Computed values

Q: What does r²SCAN give for NaNi16Pd16Si32 (Cm) (spin-paired calculation)?
A: The density is 6.72 g/cm3, the cohesive energy is 4.87 eV atom⁻¹ and the DOS at the Fermi level is 0.26 per eV per atom.

Task: estimate the r²SCAN result for hexagonal BaTiO3.
Answer: density 5.86 g/cm3, energy above the convex hull of competing phases 8 meV atom⁻¹ and cohesive energy 6.45 eV atom⁻¹
Measurements on BaTiO3 (P63/mmc) find a density of 5.806 g/cm³ (hexagonal).